Within r2SCAN, Cd4SeTe3 [I-42m] (keeping the Hg4SeTe3 lattice) is found to have an electron band mass of 0.09 m0. Within r2SCAN, molybdenum fluoride (Mo2F5) [C2/c] (remark: not the ground state; doubtful) is found to have an electron band mass of 1.18 m0. Within PBEsol, magnesium zinc mercury telluride (MgZnHgTe3) [Imm2] ((001) in-plane biaxial strain of +1%) is found to have an electron band mass of 0.07 m0. Within PBE, tantalum oxide (Ta2O5) [I4/mmm] is found to have an electron band mass of 0.41 m0. KNaCl2 [P-3m1] (-0.75% biaxial strain in the (0001) plane) was studied in PBE, where its electron band mass equals 0.43 m0. tungsten molybdenum telluride (W3MoTe8) [P-6m2] (+2.4% uniaxial deformation along [11-20]) was studied in r2SCAN+rVV10 (remark: doubtful), where its electron band mass equals 0.50 m0. Within PBE+D3(BJ), a two-dimensional (2D) nanosheet of gallium telluride (GaTe) (biaxial strain ε_∥ = +0.75%) is found to have an electron band mass of 0.28 m0. Ge3SiO8 [R-3] (-1.6% uniaxial deformation along [1-100]) was studied in PBEsol, where its electron band mass equals 0.21 m0. Within PBE, calcium scandium niobium oxide (Ca2ScNbO6) [P4/mmm] is found to have an electron band mass of 0.42 m0. Sn2SSe3 [P3m1] (-2.25% biaxial strain in (0001), no Poisson relaxation) was studied in mBJ, where its electron band mass equals 0.33 m0. Within PBEsol, Sr4Sb2O [I4/mmm] (keeping the Ca4Sb2O lattice) is found to have an electron band mass of 0.11 m0. Sn5S3Se7 [Cm] ((010) in-plane biaxial strain of +2.4%) was studied in LDA, where its electron band mass equals 0.33 m0. magnesium sulfide (MgS) [P63mc] was studied in PBE, where its electron band mass equals 0.25 m0. ZrSi4GeN8 [I-4] was studied in r2SCAN, where its electron band mass equals 0.49 m0. hafnium zirconium titanium oxide (HfZrTi2O8) [I-4m2] was studied in PBE, where its electron band mass equals 1.25 m0. Within rSCAN, yttrium gallium oxide (YGaO3) [P63/mmc] is found to have an electron band mass of 0.36 m0.